{"compound": "YNbO₄", "space_group": "P2₁, No. 4", "method": "PBEsol", "electron effective mass m* [m_e]": 1.46}
{"compound": "Bi₄Se₃SCl₄", "space_group": "Pm, No. 6", "method": "PBE+D3(BJ)", "electron effective mass m* [m_e]": 0.34}
{"compound": "CaMg2I6", "space_group": "C2/m", "method": "PBE+D3", "remark": "doubtful", "electron effective mass m* [m_e]": 1.37}
{"compound": "BN", "space_group": "P-6m2, No. 187", "method": "LDA", "electron effective mass m* [m_e]": 0.72}